Computed values

Formula, Space group, System, Method, Remark, Result
PtNi2, "P2/m, No. 10", "(001) biaxial strain, ε = +0.5%", EAM (force field), -, "energy relative to the unstrained cell 0.603 meV/atom; mean in-plane stress, positive in tension 1.592 GPa"
TaSTe, -, "sheet, +1% biaxial strain in its plane", SevenNet-0 (machine-learned potential), -, "energy relative to the unstrained cell 0.891 meV/atom; mean in-plane stress, positive in tension 0.394 N/m"
Ta3Mo2VC6, "Pm, No. 6", "(100) biaxial strain, ε = -4.5%", SevenNet-0 (machine-learned potential), -, "energy relative to the unstrained cell 42.99 meV/atom; mean in-plane stress, positive in tension -15.24 GPa"
Ba2ZrTiO6, P4/mmm, -2% uniaxial strain along [110], MACE-MPA-0 (machine-learned potential), -, "energy relative to the unstrained cell 4.283 meV/atom; uniaxial stress, positive in tension -4.833 GPa"
ordered Ga0.875Al0.125P0.375As0.625, "Cm, No. 8", "(001) biaxial strain, ε = -1.6%", PET-OMAD-S+D3(BJ) (machine-learned potential), -, "energy relative to the unstrained cell 4.285 meV/atom; mean in-plane stress, positive in tension -2.094 GPa"
HfS2, -, "sheet, +1.5% biaxial strain in its plane", r²SCAN, -, "energy relative to the unstrained cell 4.565 meV/atom; mean in-plane stress, positive in tension 1.481 N/m"
ordered Ga0.75Al0.25P0.5As0.5, "Pmm2, No. 25", +1% [001] uniaxial strain, GFN1-xTB (tight binding), -, "energy relative to the unstrained cell 0.414 meV/atom; uniaxial stress, positive in tension 0.616 GPa"
HfZr2NbO8, "Pmm2, No. 25", +3% [100] uniaxial strain, GGA-PBE, -, "energy relative to the unstrained cell 6.825 meV/atom; uniaxial stress, positive in tension 6.490 GPa"
hexagonal zinc telluride, "P63mc, No. 186", "(0001) biaxial strain, ε = +1.5%", r²SCAN, -, "energy relative to the unstrained cell 4.130 meV/atom; mean in-plane stress, positive in tension 1.550 GPa"
KNbO3, Pm-3m, +2.25% shear strain between [001] and [110], GGA-PBE, -, energy relative to the unstrained cell 1.944 meV/atom; shear stress 2.111 GPa
Zr6TiN7, R-3m, "+1.5% biaxial strain in the (0001) plane, other dimensions held", LDA, doubtful, energy relative to the unstrained cell 9.686 meV/atom
clinoenstatite (magnesium metasilicate), -, "(010) biaxial strain, ε = +1.6%", rigid-ion Morse (force field), -, "energy relative to the unstrained cell 3.239 meV/atom; mean in-plane stress, positive in tension 2.840 GPa"
zinc-blende SiGe, F-43m, -0.5% biaxial strain in the (001) plane, LDA, -, "energy relative to the unstrained cell 0.511 meV/atom; mean in-plane stress, positive in tension -0.795 GPa"
CdPbSSe, "R3m, No. 160", "(0001) biaxial strain, ε = +1.6%", GGA-PBEsol, -, "energy relative to the unstrained cell 3.207 meV/atom; mean in-plane stress, positive in tension 1.407 GPa"
TaW2SnSe3S5, "P3m1, No. 156", "(0001) biaxial strain, ε = +2.4%", PBE+D3(BJ), doubtful, energy relative to the unstrained cell 11.58 meV/atom
Li2MgPb, P63/mmc, -2.4% biaxial strain in the (10-10) plane, SevenNet-0 (machine-learned potential), -, "energy relative to the unstrained cell 3.397 meV/atom; mean in-plane stress, positive in tension -0.933 GPa"
MnFePtCo, "P4mm, No. 99", -4.5% [001] uniaxial strain, CHGNet 0.3.0 (machine-learned potential), -, "energy relative to the unstrained cell 3.434 meV/atom; uniaxial stress, positive in tension -1.504 GPa"
ordered AlAs0.25P0.75, "P-43m, No. 215", "(111) biaxial strain, ε = +0.75%", MACE-MPA-0 (machine-learned potential), -, "energy relative to the unstrained cell 1.444 meV/atom; mean in-plane stress, positive in tension 1.433 GPa"
ordered Hf0.25Zr0.75O2, "P-4m2, No. 115", "(100) biaxial strain, ε = +0.75%", PET-OMat-S (machine-learned potential), -, "energy relative to the unstrained cell 1.022 meV/atom; mean in-plane stress, positive in tension 1.871 GPa"
ordered Ge0.5Si0.5O2, "Cmmm, No. 65", "(100) biaxial strain, ε = +2%", PET-MAD-S 1.6+D3(BJ) (machine-learned potential), -, "energy relative to the unstrained cell 14.32 meV/atom; mean in-plane stress, positive in tension 12.97 GPa"
CrPt2CoO4, "C2/m, No. 12", "(001) biaxial strain, ε = -0.75%", SevenNet-0 (machine-learned potential), doubtful: it relaxed to a cell whose proportions differ from the given one's by over 8%, "energy relative to the unstrained cell 0.908 meV/atom; mean in-plane stress, positive in tension -1.622 GPa"
marcasite-type nickel diarsenide, -, "(001) biaxial strain, ε = +0.8%", PET-MAD-S 1.6 (machine-learned potential), -, "energy relative to the unstrained cell 1.297 meV/atom; mean in-plane stress, positive in tension 1.573 GPa"
In7P6As, "Imm2, No. 44", -1% [001] uniaxial strain, GGA-PBE, -, "energy relative to the unstrained cell 0.495 meV/atom; uniaxial stress, positive in tension -0.556 GPa"
ordered Sr0.5Ca0.5CuO2, "P4/mmm, No. 123", "(001) biaxial strain, ε = +1%", MACE-MPA-0 (machine-learned potential), -, "energy relative to the unstrained cell 2.797 meV/atom; mean in-plane stress, positive in tension 3.434 GPa"